Computed values

- Y₆C₂NTe₃ (010) (space group C2/m), slab thickness = 5.6 Å: LDA (remark: doubtful) work function 3.22 eV
- ZrSnS₂Se₂ (space group C2/m), atomically thin sheet, 1-layer: r2SCAN-L electron affinity χ 6.03 eV
- Au2In6Sn (space group P-3m1), (10-10) surface, 16.1 Å film: HSE06 work function 4.09 eV
- Au₅Ag₄Zn₄ (space group I4/m): PBEsol elastic modulus C33 157.2 GPa, elastic modulus C44 41.16 GPa, ν_VRH 0.410, vL (polycrystal) 3.568 km/s, vt (polycrystal) 1.392 km/s, Debye temperature (elastic) 186.7 K
- Pd₅PtGe₃ (space group Amm2): r2SCAN average distance d_avg from Pd to the 10 nearest atoms 2.771 angstrom
- Al₈C₂S₅O₃ (space group P1): HSE06 calculated bandgap 3.86 eV
- IrCoCuAl (110) (space group F-43m), slab thickness = 4.1 Å: PBEsol γ_surf 2.16 J m-2
- CrPd₅Au₆ (001) (space group Immm), slab thickness = 6.0 Å: PET-OMat-S (machine-learned potential) (remark: not the ground state) γ_surf 1.16 J m-2
- AuSi₁₅C₁₆ (space group Cm): LDA (remark: doubtful: the moment doesn't fit the electron count, so bands are partly filled on this k-mesh) largest local magnetic moment (spin contribution) 0.461 μ_B
- tetragonal barium titanate (space group P4mm): HSE06 calculated width of the largest electronic gap close to EF 3.282 eV, calculated occupied-unoccupied gap 3.282 eV [experiment: band gap = 3.3 eV (perovskite, approximate)]
- PdNiIn₃ (space group P-3m1): HSEsol electronic density of states near the Fermi level (within about 0.2 eV) 0.258 states/eV per atom
- Ag2HgSnS2Te2 (space group C2), In substituting for Hg, 1 in 4: r2SCAN+D3(BJ)-ATM (remark: doubtful: it includes the strain energy of another functional's geometry) substitutional energy -0.39 eV
- CaY₃Ag₄ (space group P4/mmm), neutral Yᵢ, 32-atom supercell: LDA electronic density of states near the Fermi level (within about 0.4 eV) 0.745 states/eV per atom
- Co₅CuAl₆ (space group Cmmm), neutral V_Co (site 2 of 3), 36-atom supercell: LDA electronic density of states near the Fermi level (within about 0.4 eV) 0.529 states/eV per atom, total spin magnetic moment of the cell 0.002 μ_B, largest local magnetic moment (spin contribution) 0.001 μ_B
- MgTlO₆I (11-20) (space group P312), slab thickness = 5.2 Å: PBEsol E_vac − E_VBM 7.28 eV
- VPt₁₂Au₃ (space group P4/mmm), neutral v_Pt (site 2 of 5), 32-atom supercell: r2SCAN electronic density of states near the Fermi level (within about 0.4 eV) 1.052 states/eV per atom
- Mg₂AgGaSe₄ (space group I-42m): HSE06 calculated bandgap 2.53 eV
- TaRh2 (space group Pnma), (001) surface, 4.1 Å film: PBEsol calculated bandgap 0.00 eV
- Rb₂NaNbOF₅ (space group I4mm), neutral V_F (2-fold site), 30-atom supercell: r2SCAN average nearest-neighbor outward relaxation at the defect site 0.200 angstrom, largest displacement magnitude among host-lattice atoms 0.225 angstrom
- Ge₂Si₃ (space group I-4m2), As_Si (site 2 of 3), substituted fraction x = 1/18: HSE06 (remark: doubtful: it includes the strain energy of another functional's geometry) substitutional energy 0.70 eV
- FeNb2Te5S (space group Cm): PBEsol+DMFT maximum dynamically screened moment of a d shell in the paramagnetic state 2.323 μ_B, maximum short-time (τ = 0) d-shell moment 2.535 μ_B
- Ti₂Ni₂Ga (space group P4/mbm), neutral Ti_Ga, 30-atom supercell: r2SCAN average nearest-neighbor outward relaxation at the defect site 0.020 angstrom, largest displacement magnitude among host-lattice atoms 0.092 angstrom
- IrRhNi₂Al₄ (space group P4/mmm): HSE06 (remark: doubtful: it includes the strain energy of another functional's geometry) E_f -0.97 eV per atom
- InGaSe2 (space group P3m1), sheet, 1 layer: HSE06@PBE calculated min. direct gap 2.419 eV